DFT results

With r2SCAN, we obtain for monoclinic ordered Hf0.5Ti0.5S2 [P2_1/m, #11] (remark: doubtful) a harmonic mean of the directional hole effective masses of 0.653 m₀.
Calculations on Ta2O5 [Cmmm] (-2% biaxial strain in the (100) plane) with PBEsol yield a harmonic mean of the directional hole effective masses of 2.054 m₀.